Calculated properties

When Y8AlSi2O16(AsO4) (P1, No. 1) is calculated with r2SCAN, the volume per atom is 13.7 A^3/atom.